Simulation summary

trigonal NiTe2(0001) covered by cubic MgPd(111) was studied in r2SCAN+rVV10, where its work of separation equals 1.70 J/m², its shortest distance across equals 2.66 Å and its contact potential equals -0.248 eV.